DFT results

Compound  Symmetry  System  Functional  Result
stannite-type copper zinc germanium sulfide  -  uniaxial strain ∥ [001]: +2%  PET-OMat-S (machine-learned potential)  average volume per atom 19.1 Å^3/atom
BiCaSSe  R3m  -  HSE12s  calculated band gap 0.00 eV
Al₂CoIr  P4/mmm  constrained to the IrCoGa₂ lattice  PBEsol  net spin moment 0.05 Bohr magnetons per atom
N₃Nb₂Ti  Immm  +3% biaxial strain parallel to (100)  r2SCAN  maximum first-shell bond length around niobium 2.248 Å; out-of-plane strain normal to (100) -2.224 %
GeRh₈  I4/mmm  -  PBEsol  incompressibility 275 GPa
VCr7  I4/mmm  -  HSE06  lowest optical phonon frequency at Γ (imaginary shown as negative) 200.2 1/cm
antiperovskite Ca3SnO  Pm-3m  at 2 GPa  r²SCAN50  calculated minimum direct energy gap 2.367 eV
ordered GeTe₀.₅Se₀.₅  P4/mmm  uniaxial ε_[110] = +1%, ε⊥ = 0  r²SCAN+rVV10  nearest-neighbor distance averaged over all atoms 2.890 Å; d_min(Te–first shell) 2.890 Å; maximum first-shell bond length around tellurium 2.919 Å
S₂Te₅Zn₇  R3m  -  PBEsol  hole eff. mass (directional harmonic avg.) 0.211 m0
Hf₄N₃  R3̄m  -1.5% biaxial strain parallel to (0001)  PBEsol  average volume per atom 12.7 Å^3/atom
IrNb  P2/m  -  r2SCAN  589 nm reflectivity 55.66 %; refractive index at 589 nm 3.681; k at 589 nm 3.361; refractive index at 193 nm 1.439; k at 193 nm 2.839
HgPbSe  P3m1  -  OFR2  calculated minimum direct energy gap 1.094 eV